Calculated properties

[DFT-r2SCAN] CsZn₄TlSb₄ (space group I4, No. 79): formation energy = -0.2 eV per atom